Simulation summary

Calculations on a (010)-oriented surface of CoFe (Cmmm, orthorhombic) (6.0 Å thin film) with PBEsol yield a mean nearest-neighbour distance of 2.380 Å, a vertical distance between the film's topmost and bottommost nuclei of 4.016 Å and a smallest interatomic separation of 2.348 Å. Calculations on a (0001)-oriented surface of hexagonal La<sub>2</sub>O<sub>3</sub> (P-3m1, trigonal) (6.2 Å thin film) with PBE yield a mean nearest-neighbour distance of 2.436 Å, a vertical distance between the film's topmost and bottommost nuclei of 4.297 Å and a smallest interatomic separation of 2.360 Å. Calculations on a (010)-oriented surface of B<sub>2</sub>CoNi (Amm2, orthorhombic) (8.8 Å thin film) with PBE yield a mean nearest-neighbour distance of 1.922 Å, a vertical distance between the film's topmost and bottommost nuclei of 7.223 Å and a smallest interatomic separation of 1.731 Å. With PBEsol, we obtain for a (001)-oriented surface of NbO<sub>2</sub> (C2/m, monoclinic) (6.3 Å thin film) a mean nearest-neighbour distance of 1.937 Å, a vertical distance between the film's topmost and bottommost nuclei of 4.662 Å and a smallest interatomic separation of 1.869 Å. With r2SCAN, we obtain for a (110)-oriented surface of AgCu<sub>2</sub>TiW (I4mm, tetragonal) (3.8 Å thin film) a mean nearest-neighbour distance of 2.539 Å, a vertical distance between the film's topmost and bottommost nuclei of 2.172 Å and a smallest interatomic separation of 2.473 Å. With PBEsol, we obtain for an isolated sheet of BaF<sub>4</sub>I<sub>4</sub>Sr<sub>3</sub> a mean nearest-neighbour distance of 2.798 Å, a thickness t measured between outermost atomic centres of 6.037 Å, a unit cell dimension a of 6.007 Å and a mean nearest-neighbour (NN) distance of strontium for a coordination number of 4 of 2.487 Å. With PBE, we obtain for the (001) surface of WSBr (F-43m) (15.1 Å film) a mean nearest-neighbour distance of 2.492 Å, a vertical distance between the film's topmost and bottommost nuclei of 12.90 Å and a smallest interatomic separation of 2.331 Å. With LDA, we obtain for a (010)-oriented surface of CN<sub>2</sub>Ta<sub>2</sub>V (Amm2, orthorhombic) (4.5 Å thin film) a mean nearest-neighbour distance of 1.904 Å, a vertical distance between the film's topmost and bottommost nuclei of 3.243 Å and a smallest interatomic separation of 1.825 Å. With PBEsol, we obtain for a (100)-oriented surface of Au<sub>3</sub>CuSn<sub>4</sub> (C2/m, monoclinic) (5.4 Å thin film) a mean nearest-neighbour distance of 2.658 Å, a vertical distance between the film's topmost and bottommost nuclei of 5.105 Å and a smallest interatomic separation of 2.554 Å. Calculations on the (10-10) surface of ThRhGa (P-62m) (12.3 Å film) with r2SCAN yield a mean nearest-neighbour distance of 2.728 Å, a vertical distance between the film's topmost and bottommost nuclei of 10.93 Å and a smallest interatomic separation of 2.611 Å. With LDA, we obtain for a (10-10)-oriented surface of NiAs-type CrSb (10.1 Å thin film) a mean nearest-neighbour distance of 2.640 Å, a vertical distance between the film's topmost and bottommost nuclei of 9.008 Å and a smallest interatomic separation of 2.631 Å. Calculations on an isolated sheet of BrInSb<sub>2</sub>Se<sub>4</sub> (C2/m, monoclinic) (number of layers: 2) with PBE+D3(BJ) yield a mean nearest-neighbour distance of 2.691 Å, a thickness t measured between outermost atomic centres of 10.14 Å and a mean spacing of neighbouring layers of 5.854 Å. Calculations on the (100) surface of NaAlGe (P4/nmm) (4.2 Å film) with PBE yield a mean nearest-neighbour distance of 2.668 Å, a vertical distance between the film's topmost and bottommost nuclei of 2.245 Å and a smallest interatomic separation of 2.521 Å. Calculations on a (10-10)-oriented surface of CInZr<sub>2</sub> MAX phase (5.8 Å thin film) with PBEsol yield a mean nearest-neighbour distance of 2.429 Å, a vertical distance between the film's topmost and bottommost nuclei of 6.330 Å and a smallest interatomic separation of 2.193 Å. With PBEsol, we obtain for a (101) film of ZrO2 (about 15 Å thick, with S for the outermost O) a mean nearest-neighbour distance of 2.163 Å, a thickness t measured between outermost atomic centres of 14.66 Å and a substituent–host nearest-neighbor distance in the film of 2.529 Å. Calculations on a (11-20)-oriented surface of ordered TiSi<sub>0.5</sub>Ge<sub>0.5</sub> (P-6m2, hexagonal) (5.2 Å thin film) with PBEsol yield a mean nearest-neighbour distance of 2.512 Å, a vertical distance between the film's topmost and bottommost nuclei of 3.939 Å and a smallest interatomic separation of 2.496 Å. With PBEsol, we obtain for a (11-20)-oriented surface of CSi (P3m1, trigonal) (6.2 Å thin film) a mean nearest-neighbour distance of 1.714 Å, a vertical distance between the film's topmost and bottommost nuclei of 4.745 Å and a smallest interatomic separation of 1.354 Å. With PBEsol, we obtain for a (11-20)-oriented surface of BeMgO<sub>2</sub> (P3m1, trigonal) (13.5 Å thin film) a mean nearest-neighbour distance of 1.683 Å, a vertical distance between the film's topmost and bottommost nuclei of 12.30 Å and a smallest interatomic separation of 1.545 Å. Calculations on a (11-20)-oriented surface of hexagonal close-packed Lu (8.6 Å thin film) with r2SCAN yield a mean nearest-neighbour distance of 3.332 Å, a vertical distance between the film's topmost and bottommost nuclei of 6.848 Å and a smallest interatomic separation of 3.329 Å. With PBEsol, we obtain for a (11-20)-oriented surface of Ge<sub>2</sub>PbSi (P3m1, trigonal) (8.3 Å thin film) a mean nearest-neighbour distance of 2.480 Å, a vertical distance between the film's topmost and bottommost nuclei of 7.157 Å and a smallest interatomic separation of 2.381 Å. Calculations on an isolated sheet of SnTe<sub>4</sub>Zr (P2/m, monoclinic) (1 monolayer) with PBE+D3(BJ) yield a mean nearest-neighbour distance of 2.904 Å, a thickness t measured between outermost atomic centres of 3.601 Å, a unit cell dimension a of 3.920 Å and a unit-cell parameter b of 7.133 Å. Calculations on the (10-10) surface of wurtzite HgSe (P63mc) (7.5 Å film) with PBEsol yield a mean nearest-neighbour distance of 2.589 Å, a vertical distance between the film's topmost and bottommost nuclei of 5.475 Å and a smallest interatomic separation of 2.549 Å. Calculations on a (100)-oriented surface of GaN<sub>3</sub>Sc<sub>2</sub> (Cmc2<sub>1</sub>, orthorhombic) (10.7 Å thin film) with r2SCAN yield a mean nearest-neighbour distance of 2.003 Å, a vertical distance between the film's topmost and bottommost nuclei of 8.782 Å and a smallest interatomic separation of 1.952 Å. With PBEsol, we obtain for a (11-20) slab of CTa<sub>2</sub> (ca. 8 Å thick, outermost tantalum exchanged for zirconium) a mean nearest-neighbour distance of 2.136 Å, a thickness t measured between outermost atomic centres of 6.368 Å and a substituent–host nearest-neighbor distance in the film of 2.169 Å. Calculations on a (010)-oriented surface of beta-AlLi<sub>5</sub>O<sub>4</sub> (6.4 Å thin film) with r2SCAN yield a mean nearest-neighbour distance of 1.809 Å, a vertical distance between the film's topmost and bottommost nuclei of 5.971 Å and a smallest interatomic separation of 1.739 Å. Calculations on a sheet of CoI2 (P-3m1) (1 layer) with rev-vdW-DF2 yield a mean nearest-neighbour distance of 2.648 Å, a thickness t measured between outermost atomic centres of 2.917 Å and a unit cell dimension a of 3.828 Å. With PBEsol, we obtain for a (11-20)-oriented surface of wurtzite BeO (P6<sub>3</sub>mc, hexagonal) (5.4 Å thin film) a mean nearest-neighbour distance of 1.560 Å, a vertical distance between the film's topmost and bottommost nuclei of 3.989 Å and a smallest interatomic separation of 1.524 Å. Calculations on the (110) surface of MoReS2Te2 (Imm2) (10.2 Å film) with PBE yield a mean nearest-neighbour distance of 2.474 Å, a vertical distance between the film's topmost and bottommost nuclei of 9.389 Å and a smallest interatomic separation of 2.287 Å. Calculations on a sheet of Ga2TeSe (P63mc) (4 layers) with r²SCAN+D3(BJ) yield a mean nearest-neighbour distance of 2.496 Å, a thickness t measured between outermost atomic centres of 29.66 Å and a mean spacing of neighbouring layers of 8.277 Å. Calculations on a (111)-oriented surface of Fe (Fm-3m, cubic) (9.8 Å thin film) with PBEsol (remark: doubtful) yield a mean nearest-neighbour distance of 2.376 Å, a vertical distance between the film's topmost and bottommost nuclei of 7.810 Å and a smallest interatomic separation of 2.368 Å. With r2SCAN, we obtain for the (10-10) surface of wurtzite GaSb (P63mc) (11.2 Å film) a mean nearest-neighbour distance of 2.625 Å, a vertical distance between the film's topmost and bottommost nuclei of 9.308 Å and a smallest interatomic separation of 2.572 Å. With PBEsol, we obtain for a (11-20)-oriented surface of ordered MgS<sub>0.5</sub>Se<sub>0.5</sub> (R-3m, rhombohedral) (9.4 Å thin film) a mean nearest-neighbour distance of 2.546 Å, a vertical distance between the film's topmost and bottommost nuclei of 7.812 Å and a smallest interatomic separation of 2.478 Å.